formula & symmetry & case & theory & specific surface energy [J/m2] \\
\hline
(10$\bar{1}$0) TcAlC$_2$ surface & P6$_3$/mmc, No. 194 & - & r²SCAN & 2.84 \\
(110) TcSi$_2$ surface & I4/mmm, No. 139 & - & r²SCAN & 0.61 \\
TaRu3B & Pm-3m & (210) surface & r²SCAN & 2.78 \\
V8ReGe & P2/m & (010) surface & GGA-PBEsol & 2.75 \\